DFT results

At the PET-OMat-S (machine-learned potential) level, ZnTa3B8 (P6/mmm) (remark: doubtful: the cell is unstable against strain in DFT) shows an elastic modulus C11 of 546.5 GPa, an elastic modulus C12 of 66.56 GPa, an elastic modulus C13 of 154.5 GPa, an elastic modulus C33 of 344.4 GPa and an elastic modulus C44 of -378.4 GPa.

According to LDA, CaSnP2 (I-42d) (remark: doubtful: the cell is unstable against strain in DFT) has an elastic modulus C11 of 125.0 GPa, an elastic modulus C12 of 50.27 GPa, an elastic modulus C13 of 37.46 GPa, an elastic modulus C33 of 31.77 GPa and an elastic modulus C44 of 17.04 GPa.

At the PET-MAD-S 1.6 (machine-learned potential) level, CsBrF2 (R-3m) (remark: doubtful: it relaxed to a cell whose proportions differ from the given one's by over 8%) shows an elastic modulus C11 of 23.02 GPa, an elastic modulus C12 of 15.71 GPa, an elastic modulus C13 of 13.74 GPa, an elastic modulus C33 of 8.29 GPa and an elastic modulus C44 of -2.70 GPa.

According to PET-MAD-S 1.6 (machine-learned potential), Au2CuPd2Sn (R3m) has an elastic modulus C11 of 147.2 GPa, an elastic modulus C12 of 137.0 GPa, an elastic modulus C13 of 98.62 GPa, an elastic modulus C33 of 125.0 GPa and an elastic modulus C44 of 11.80 GPa.

According to GGA-PBEsol, Tl2CaGeS4 (I-42m) (remark: doubtful: the cell is unstable against strain in DFT) has an elastic modulus C11 of 51.70 GPa, an elastic modulus C12 of 12.55 GPa, an elastic modulus C13 of 20.74 GPa, an elastic modulus C33 of 82.45 GPa and an elastic modulus C44 of -6.87 GPa.

According to MACE-MPA-0 (machine-learned potential), Cu2Ta3 (P-3m1) has an elastic modulus C11 of 188.9 GPa, an elastic modulus C12 of 201.8 GPa, an elastic modulus C13 of 127.0 GPa, an elastic modulus C33 of 276.6 GPa and an elastic modulus C44 of 30.01 GPa.

According to GGA-PBEsol, NaBaAgSnTe4 (I-4) (remark: doubtful: the cell is unstable against strain in DFT) has an elastic modulus C11 of 46.65 GPa, an elastic modulus C12 of 31.04 GPa, an elastic modulus C13 of 16.72 GPa, an elastic modulus C33 of 29.73 GPa and an elastic modulus C44 of 8.83 GPa.

According to PET-OMat-S (machine-learned potential), VAu (P4/nmm) has an elastic modulus C11 of 169.9 GPa, an elastic modulus C12 of 146.8 GPa, an elastic modulus C13 of 119.9 GPa, an elastic modulus C33 of 155.3 GPa and an elastic modulus C44 of -43.04 GPa.

At the PET-MAD-S 1.6 (machine-learned potential) level, Cd2Zn3 (P-3m1) (remark: doubtful: the cell is unstable against strain in DFT) shows an elastic modulus C11 of 82.26 GPa, an elastic modulus C12 of 56.27 GPa, an elastic modulus C13 of 41.21 GPa, an elastic modulus C33 of 112.0 GPa and an elastic modulus C44 of -23.65 GPa.

At the MACE-MPA-0 (machine-learned potential) level, Cu4GaAl3 (P4/mmm) shows an elastic modulus C11 of 119.3 GPa, an elastic modulus C12 of 79.97 GPa, an elastic modulus C13 of 97.67 GPa, an elastic modulus C33 of 156.1 GPa and an elastic modulus C44 of 57.51 GPa.

At the HSE12s level, ScAg2Ga2 (I4/mmm) (remark: doubtful: the cell is unstable against strain in DFT) shows an elastic modulus C11 of 45.74 GPa, an elastic modulus C12 of 136.7 GPa, an elastic modulus C13 of 69.57 GPa, an elastic modulus C33 of 124.5 GPa and an elastic modulus C44 of 30.82 GPa.

At the SevenNet-0 (machine-learned potential) level, VPdNi2Ge2 (P4mm) shows an elastic modulus C11 of 150.4 GPa, an elastic modulus C12 of 134.0 GPa, an elastic modulus C13 of 110.6 GPa, an elastic modulus C33 of 192.1 GPa and an elastic modulus C44 of -16.60 GPa.

According to GGA-PBEsol, BaLaNO (R3m) (remark: doubtful: the cell is unstable against strain in DFT) has an elastic modulus C11 of 141.3 GPa, an elastic modulus C12 of 88.96 GPa, an elastic modulus C13 of 61.40 GPa, an elastic modulus C33 of 158.4 GPa and an elastic modulus C44 of -3.54 GPa.

At the N12 level, Ta2Cu (I4/mmm) (remark: doubtful: the cell is unstable against strain in DFT) shows an elastic modulus C11 of 303.1 GPa, an elastic modulus C12 of 153.0 GPa, an elastic modulus C13 of 126.9 GPa, an elastic modulus C33 of 264.3 GPa and an elastic modulus C44 of 92.46 GPa.

According to PET-OMat-S (machine-learned potential), KNa3O2 (P-4m2) has an elastic modulus C11 of 59.86 GPa, an elastic modulus C12 of 38.91 GPa, an elastic modulus C13 of 13.19 GPa, an elastic modulus C33 of 84.53 GPa and an elastic modulus C44 of -8.66 GPa.

According to r²SCAN, MnFe2Sn (Fm-3m) (remark: not the ground state; doubtful) has an elastic modulus C11 of -30.75 GPa, an elastic modulus C12 of 191.7 GPa and an elastic modulus C44 of -85.10 GPa.